First-principles data

- aqueous cleavage of the Si-O bond of Si(CH3)2(CH2OC(O)(C(CH3)(=CH2)))-OCH2CH3 by OH⁻, 3 additional explicit H₂O, etchant at 1 mol L⁻¹, associative reaction path: ωB97M-V/SMD//B3LYP-D4 (remark: this method missed its lab check) electronic energy of the entrance-channel complex relative to the separated-reactant asymptote -40.5 kJ mol⁻¹, electronic energy of the first transition state (Si–O bond formation with hydrogen transfer) with respect to the isolated reactants -13.4 kJ mol⁻¹, electronic energy ΔE of the addition intermediate referenced to the free reactants -38.2 kJ mol⁻¹, electronic energy of the second saddle point (Si-O breaking) relative to the separated-reactant asymptote -15.2 kJ mol⁻¹, electronic energy of the post-reaction complex with respect to the separated reactants -74.8 kJ mol⁻¹
- aqueous-phase hydrolysis of the Si-O linkage by water in the Si(OH)3-OSi(OH)3 cluster representing SiO2, associative pathway in pure water, 2 extra explicit H2O: ωB97M-V/SMD//B3LYP-D4 (remark: this method missed its lab check) electronic energy of the entrance-channel complex relative to the separated-reactant asymptote -62.5 kJ mol⁻¹, electronic energy of the first transition state (Si-O bond formation) relative to the separated reactants -13.3 kJ mol⁻¹, electronic energy of adduct IM1 with respect to the separated reactants -19.9 kJ mol⁻¹, electronic energy of TS2 (H transfer) relative to the separated reactants 11.1 kJ mol⁻¹, relative electronic energy of the second intermediate (adduct, separated reactants set to zero) 9.2 kJ mol⁻¹, relative electronic energy of TS3 (Si–O scission with H transfer, separated reactants = 0) 23.5 kJ mol⁻¹